With PET-MAD-S 1.6+D3(BJ) (machine-learned potential), we obtain for WSTe in P-3m1 an atomic volume of 21.5 Å^3/atom.